Computed values

Crystal, Symmetry, System, Theory, Remark, Result
Ga7Cu, Fm-3m, at the lattice parameters of AgGa7, PET-OMat-S (machine-learned potential), -, lowest optical phonon frequency at Γ (imaginary shown as negative) -47.76 cm⁻¹
Al3GaIn2P6, P31m, -, r2SCAN+D3(BJ)-ATM, -, formation energy -0.55 eV/atom
BaCa, Fd-3m, on the lattice of BaSr, r2SCAN+SOC, doubtful, average Fermi velocity 2.383 10⁵ m/s
hexagonal antiperovskite Ba3NSb, -, -, HSE06, -, calculated minimum direct energy gap 1.501 eV